First-principles data

rhombohedral Bi₂Sn₃Te₆ (#166)
functional: DFT-HSE06
remark: without spin-orbit coupling
calculated band gap: 0.57 eV

orthorhombic Cu₂Ge₃Y₂ (#63)
functional: DFT-r2SCAN
E_form: -0.68 eV atom⁻¹

orthorhombic AsO₅Sb (#19), (0 1 1) surface
functional: DFT-r2SCAN
remark: may be polar
surface energy σ: 1.16 J m⁻²

tetragonal InLa₂Ni₂ (#127)
functional: DFT-r2SCAN
degree of current spin polarization (negative when minority-spin dominated): 0.00 %
smallest principal value of the plasma frequency tensor: 3.38 eV
free-carrier plasma frequency along the direction where it is highest: 4.08 eV
resistivity scaling figure of merit ρ0 × λ: 16.0 10⁻¹⁶ Ω m²
(ρλ)_min (best transport axis): 13.3 10⁻¹⁶ Ω m²
ρλ along the worst axis: 17.7 10⁻¹⁶ Ω m²

Zr4AlSnC2 (P-6m2)
functional: DFT-r2SCAN
bulk modulus B0: 135 GPa

tetragonal Ga₂Mn (#123)
functional: DFT-r2SCAN
E_form: -0.16 eV atom⁻¹

rhombohedral Ag₃F₆Na₃O₆W₂ (#148)
functional: DFT-HSE06
calculated Eg^dir: 4.31 eV
calculated electronic band gap Eg with SOC included: 3.97 eV

monoclinic CTaTi₃ (#12)
functional: DFT-r2SCAN
net spin moment: 0.00 μB per atom

orthorhombic Dy₄IrNi₃ (#25)
functional: DFT-r2SCAN
unscreened plasma frequency ωp from the r²SCAN functional: 3.89 eV
ρ(300 K) for 8 nm × 8 nm wire from r2SCAN: 34.2 μΩ cm
Ziman resistivity ρe-ph at T = 77 K: 6.97 μΩ cm
Drude momentum relaxation time at T = 300 K calculated with r²SCAN: 9.5 fs
temperature coefficient of resistivity (TCR) due to electron-phonon scattering at 300 K, calculated with r2SCAN: 0.346 % per K
maximum-to-minimum directional resistivity ratio from the r²SCAN functional: 2.51

orthorhombic AuOSc₃ (#74), (1 2 1) surface
functional: DFT-r2SCAN
electron work function: 2.64 eV

rhombohedral Ba₃Cr₂O₈ (#166)
functional: r2SCAN with the gap of HSE06, with independent particles
extinction coefficient k of the film at 365 nm: 0.02
film refractive index at 365 nm: 2.01

monoclinic S₂SeZn₃ (#9)
functional: DFT-r2SCAN
net spin moment: 0.00 μB per atom

Al12Si (Im-3)
functional: DFT-r2SCAN
density: 2.71 g/cm^3
decomposition energy (negative if stable): 128 meV/atom
energy of cohesion: 3.55 eV atom⁻¹
DOS at EF: 0.41 per eV per atom

hexagonal BMo₄Zr₉ (#194), (11-20) surface
functional: DFT-r2SCAN
surface energy σ: 2.11 J m⁻²

orthorhombic Cl₅In₂Sc (#62)
functional: DFT-HSE06
calculated Eg^dir: 3.90 eV

orthorhombic LaLuO₃ (#62)
functional: DFT-HSE06
atomic volume: 14.7 A^3/atom